outward migration of nitrogen at Ru(0001), 1.7 N/nm², most stable site at 2.15–4.3 Å depth → most stable site at depth ≤ 2.15 Å by RPBE on rescaled rev-vdW-DF2 geometries -> overall electronic energy barrier (w/o ZPVE) 1.51 eV
MgCl + H⁻ channel of DEA to gaseous MgHCl by r²SCAN-D4//ωB97X-D3(BJ) (remark: not checked against measurements) -> 0 K thermochemical threshold energy 2.13 eV
c-BN, interstitial Mg (Mg_{i}) by DD-RSH-CAM (remark: a lower state may be missing; this method missed its lab check on levels) -> photoluminescence linewidth at 300 K for recombination of a valence-band hole with the defect in charge state +1 0.83 eV
gas-phase dissociative electron attachment e⁻ + ReO2Me → Re(O)Me + O⁻ by PBE0-D3(BJ)//ωB97X-D3(BJ) (remark: not checked against measurements) -> 0 K thermochemical threshold energy 5.36 eV
wurtzite GaN in P63mc, Y on Ga's site, neutral, 1e20 defects/cm³ by r²SCAN + T-matrix and Boltzmann transport (remark: this method missed its lab check) -> mean phonon-defect scattering rate τ⁻¹ at 1 THz from the force-constant perturbation V_K alone 0.18 ns⁻¹, mean phonon-defect scattering rate τ⁻¹ at 1.5 THz from the force-constant perturbation V_K alone 0.99 ns⁻¹, mean phonon-defect scattering rate τ⁻¹ at 2 THz from the force-constant perturbation V_K alone 3.8 ns⁻¹, mean phonon-defect scattering rate τ⁻¹ at 3 THz from the force-constant perturbation V_K alone 49 ns⁻¹, mean phonon-defect scattering rate τ⁻¹ at 4 THz from the force-constant perturbation V_K alone 87 ns⁻¹, mean phonon-defect scattering rate τ⁻¹ at 6 THz from the force-constant perturbation V_K alone 22 ns⁻¹
gaseous NEt⁻, doublet, anion of: ethylnitrene by ωB97X-D3(BJ) -> C-H bond length (min.) 1.096 Å, length of the longest C–H bond 1.122 Å, interatomic distance d(C-C) 1.560 Å, r(C–N) 1.401 Å
free pair of neutral carbon and bismuth atoms, energetically most favorable electronic state identified by scalar-relativistic r²SCAN -> energy difference ΔE between the second-lowest and lowest electronic configurations found at a separation of 0.2 Å 0.88 eV, energy difference ΔE between the second-lowest and lowest electronic configurations found at a separation of 0.25 Å 0.76 eV, energy difference ΔE between the second-lowest and lowest electronic configurations found at a separation of 0.3 Å 1 eV, energy difference ΔE between the second-lowest and lowest electronic configurations found at a separation of 0.8 Å 0.36 eV, energy difference ΔE between the second-lowest and lowest electronic configurations found at a separation of 0.9 Å 0.55 eV, energy difference ΔE between the second-lowest and lowest electronic configurations found at a separation of 2 Å 0.53 eV
0.5 ML O(3-fold hollow)/Mo(110)-(2×1), surface Mo atom (bonded to H, O and 10 Mo, and to O of the adsorbate; 1.1 Å below the adsorbate-free surface's top heavy atom) beside reacted CF3COOH (split into C2F3O2 (on Mo) and H (on Mo)), 0.89 nm⁻² coverage by r²SCAN ΔSCF on r²SCAN+rVV10 geometries (remark: its lab check passed, but had no case like this; other products may be lower) -> Fermi-referenced Mo 3d5/2 XPS binding energy calibrated to a single measured peak 228.22 eV, XPS chemical shift of Mo 3d5/2 from the substrate component 0.32 eV, initial-state contribution to the Mo 3d5/2 core-level shift relative to the substrate peak 0.45 eV, final-state contribution to the Mo 3d5/2 core-level shift relative to the substrate peak -0.13 eV
amorphous InGaZnO4 (a-InGaZnO4), In atom (bonded to 5 O; 2.48 Å from the defect) at interstitial H (charge -1; as a hydroxyl; nearest metals In at 2.5 Å, In at 2.5 Å, In at 2.6 Å, Zn at 2.9 Å and Ga at 3.1 Å) by HSE06 on r²SCAN geometries (remark: such values missed their lab check, which had only other elements; a learned potential made the glass; metals trap two of the electrons, and in HSE06 such forms are almost never as stable as charge +1; includes a lasting rearrangement of the glass; the sign means little, as η is near 1) -> indium-115 quadrupolar coupling C_Q 322 MHz
Σ21 (4-21)[11-2] symmetric tilt grain boundary in rock-salt TaC by RPBE (remark: not checked against measurements) -> work of separation into two free surfaces 2.74 J/m^2
the aqueous cleavage of the Si-O bond of SiF2-O in the ring SiF2O(SiH2O)4 (a cluster model of SiO2) by F⁻, 3 further explicit waters, etchant at 1 mol/L, associative path by ωB97M-V/SMD//B3LYP-D4 (remark: this method missed its lab check) -> Gibbs energy of activation at 25 °C taken as the largest increase from the reactants or any preceding minimum 47.8 kJ mol⁻¹, log10 k (Eyring, per bond, k in s⁻¹, 25 °C, 1 M etchant) 4.4, log10 of the dilute-limit bimolecular TST rate constant per bond in M⁻¹ s⁻¹ at 25 °C 7.2
reaction Rh(Me-amd)(CO)2(g) + 5/4 O2(g) → Rh(s) + 2 HCN(g) + 3 CO(g) + CH4(g) + 3/2 H2O(g), Me-amd: N,N'-dimethylacetamidinate by rev-vdW-DF2 (remark: this method missed its lab check, putting depositions too far uphill) -> electronic energy change of the reaction, ΔE -0.54 eV, reaction free energy ΔG(T = 200 °C, p_i = 1 bar for each gas) -4.59 eV, reaction free energy ΔG(T = 300 °C, p_i = 1 bar for each gas) -5.35 eV, reaction free energy ΔG(T = 400 °C, p_i = 1 bar for each gas) -6.10 eV
gas-phase reaction Li(nacnac) → Li + nacnac, nacnac: N,N'-dimethyl-2,4-pentanediiminato by PBE0-D3(BJ) (remark: not checked against measurements) -> DH_298 (bond dissociation enthalpy) 381.2 kJ mol⁻¹, entropy of reaction, ΔS_rxn (T = 298 K, P = 1 bar) 150 J/(mol K)
clean Ir(111), surface Ir atom (bonded to 9 Ir, and to O of the adsorbate; level with the adsorbate-free surface's top heavy atom) beside intact adsorbed MeOH, 0.98 nm⁻² coverage by PBEsol ΔSCF on r²SCAN+rVV10 geometries -> Fermi-referenced Ir 4f7/2 XPS binding energy calibrated to a single measured peak 60.66 eV, XPS chemical shift of Ir 4f7/2 from the substrate component -0.15 eV
wurtzite AlN with Mg on 16.7% of the cation sites and Sn on 16.7% of the cation sites, stress-free, one quasi-random Al32Mg8Sn8N48 cell by LDA (remark: not checked against measurements) -> cell length a 3.190 Å, lattice parameter c 5.104 Å
free pair of neutral hydrogen and tin atoms, lowest electronic state found, unrestricted calculation by scalar-relativistic r²SCAN -> net number of unpaired electrons at 1.2 Å 1, net number of unpaired electrons at 1.3 Å 1, net number of unpaired electrons at 1.4 Å 1
Ti(NH)I* fragmentation step giving TiI* + NH* on a TiN(100) slab with an N/Ti mixed termination by harmonic transition-state theory on RPBE//rev-vdW-DF2 -> log₁₀ of the forward rate constant k_f (s⁻¹) at 200 °C -13.4, log₁₀ of the forward rate constant k_f (s⁻¹) at 300 °C -8.9, log₁₀ of the forward rate constant k_f (s⁻¹) at 400 °C -5.7, lg(k_rev/s⁻¹) at 300 °C, site-normalised, unit coverages 10.1
amorphous multicomponent oxide with In, Ga and Zn cations in a mole ratio of 1:1:4, O atom (bonded to 2 In and 2 Zn; to 1 In, 1 Ga and 2 Zn without the defect; 2.52 Å from the defect) at interstitial H (charge -1; as H on metal; nearest metals Ga at 1.5 Å, In at 2.3 Å, Zn at 2.5 Å, Zn at 2.5 Å and Zn at 3.1 Å) by HSE06 on r²SCAN geometries (remark: such values missed their lab check; a learned potential made the glass; usually not the lowest form at this charge; includes a lasting rearrangement of the glass) -> C_Q(¹⁷O) 1.93 MHz
amorphous In2O3 (a-In2O3), In atom (bonded to 5 O and 1 H; to 6 O without the defect; 2.07 Å from the defect) at an O vacancy holding two H (charge 0; as two H on metals; the missing O was bonded to 4 In; nearest metals In at 2.0 Å, In at 2.2 Å, In at 2.3 Å, In at 2.6 Å and In at 3.7 Å) by r2SCAN (remark: such values missed their lab check, which had only other elements; a learned potential made the glass) -> indium-115 quadrupolar coupling C_Q 349 MHz, quadrupolar asymmetry 0.44
Si(001)/SiO2/Al2O3 stack, O atom (bonded to 2 Si at 1.60 to 1.67 Å with an angle of 139°; 3.3 Å from the defect's centre; 0.8 Å into the amorphous SiO2 from the Si/SiO2 interface at the channel's lower face) at a Si dangling bond (backed by three Si) (charge -1; 0.3 Å into the Si from the Si/SiO2 interface at the channel's lower face) in a stack by PBEsol ΔSCF on HSE06 geometries (remark: atoms' shifts narrowly missed their lab check; one small model of the interface) -> E_B(O 1s, with defect) − E_B(O 1s, same atom without defect) -0.44 eV, initial-state contribution to the O 1s core-level shift relative to the same atom without the defect -0.42 eV, final-state term of ΔE_B(O 1s) relative to the same atom in the defect-free model -0.02 eV
H_i in a-In-Sn-Zn-O (In:Sn:Zn = 3:1:2), Zn–H–Zn bridge in charge state -1, bonds of 1.66 and 1.75 Å, min. H···O separation 2.71 Å by r2SCAN (remark: a learned potential made the glass; this method's wavenumbers just missed their lab check) -> frequency of the highest harmonic H mode 1394 1/cm, Bader charge on H -0.42 e
peroxide-type STH defect (q = +2) in a-InGaZnO (In/Ga/Zn = 2/1/2), on atoms within a few Å of an O site at the top of the valence band, originally bonded to Zn at 1.91 Å, Zn at 1.95 Å, In at 2.04 Å, Zn at 2.22 Å by DD-PBE0 (remark: a learned potential made the glass; not checked against measurements, and a related check on crystals missed; a single hole may be bound too weakly; one site in one model) -> effective correlation energy U -0.39 eV
hydroxylated monoclinic ZrO2(-111), with 4.5 bridging OH per nm², surface Zr atom (bonded to 6 O, and to S of the adsorbate; 1.2 Å below the adsorbate-free surface's top heavy atom) beside reacted BuSH (split into C4H9S (on Zr) and H (on O)), coverage 0.75 per nm² by HSE06 ΔSCF on r²SCAN+rVV10 geometries (remark: its lab check passed, but had no case like this; its calibration, in a metal, may not carry over; other products may be lower; less sure for a transition metal in a compound) -> Zr 3d5/2 core ionization energy (relative to the vacuum level of the surface with no adsorbate, calibrated using one experimental peak) 186.05 eV
GaAs in F-43m, Frank partial of vacancy type, Burgers vector 1/3⟨111⟩, line along ⟨110⟩, fault plane (111), lowest core structure found, dipole array with cores 18 Å apart by r2SCAN (remark: not checked against measurements) -> minimum Ga-As bond length at the Ga core 2.38 Å, length of the most extended gallium–arsenic bond at the gallium core 2.72 Å, d_min(Ga-Ga) at the Ga core 2.40 Å, longest Ga–Ga bond length in the Ga dislocation core 2.47 Å
the gas-phase ion-pair formation e⁻ + SbBr3 → SbBr2⁺ + Br⁻ + e⁻ by r²SCAN-D4//ωB97X-D3(BJ) (remark: not checked against measurements) -> 0 K thermochemical threshold energy 7.56 eV
an extra Ti atom in amorphous Ta4N5, relaxed from the largest voids, mean over sites by r2SCAN (remark: this method missed its lab check; a learned potential made the glass; some hops end in hardly any well; single hops understate the barrier to diffusion) -> energy barrier of the most facile single hop 1.66 eV, E_sol at the TS of the minimum-barrier hop (vs. bulk Ti) -0.06 eV
slab model of the tetragonal HfO2 (112) surface (P42/nmc, free-standing, 16 cation layers), Miller indices referred to a 3.6 × 3.6 × 5.2 Å cell, clean surface, symmetry-constrained by r²SCAN+rVV10 (remark: not checked against measurements; keeps its phase only while its symmetry is held) -> average net cation charge from Bader analysis in cation layer 7 from the surface, mean of both surfaces 2.68 e, average net cation charge from Bader analysis in cation layer 8 from the surface, mean of both surfaces 2.67 e
bare (111) surface of cubic bixbyite Y2O3, O atom (in ClMoO2; bonded to Mo, and to Y of the surface) of reacted MoO2Cl2 (split into ClMoO2 (on O and Y) and Cl (on Y)), 0.52 nm⁻² coverage by r²SCAN on r²SCAN+rVV10 geometries (remark: other products may be lower; less sure, as electrons probably drifted into a level that the hole pulls down) -> Bader charge on O in the core-hole state, including the charge of the hole -0.65 e, increase in the adsorbate's Bader electron population with the core hole (an overestimate of the charge transfer) 0.43
third intermediate in the aqueous cleavage of the Si-O bond of Si(OSiH3)F2-OSiH3 (a cluster model of SiO2) by water (helped by ethylenediamine), 3 further explicit waters, etchant at 1 mol/L, associative path; at this point: adduct by B3LYP-D4/C-PCM -> Si–O distance to the leaving group 1.669 Å
the reaction BH2Cl* → BH2* + Cl* on W(110) by r²SCAN+rVV10//rev-vdW-DF2 (remark: the same calculation in rev-vdW-DF2 missed its lab check) -> activation barrier relative to the adsorbed reactant 0.19 eV, saddle-point energy with respect to the gaseous reactant -3.02 eV
gaseous Ir(thd)(CO)2, name: dicarbonyl(2,2,6,6-tetramethyl-3,5-heptanedionato)iridium by ωB97M-V without VV10//ωB97X-D3(BJ) -> permanent electric dipole moment 4.16 D
rutile TiO2 with 2 Al for Ti and 1 O vacancy in 8 formula units, lowest arrangement found, stress-free, space group Cm, the ideal rutile cell's axes a ≤ b, single domain at 0 K and fixed strain by r²SCAN+rVV10 with PBEsol's Born charges and ε∞ (remark: this method missed its lab check; a lower form of the rutile cell exists; undoped rutile TiO2 comes out much too soft) -> lowest principal static dielectric constant 28.0, intermediate principal static dielectric constant 30.2, largest principal zero-frequency dielectric constant 67.7